DFT results

According to r2SCAN, BaGe (space group Cmcm) has a total magnetic moment per atom of 0.00 Bohr magnetons per atom. According to r2SCAN, RbPbAsO4 (space group Pnma) has a total magnetic moment per atom of 0.00 Bohr magnetons per atom.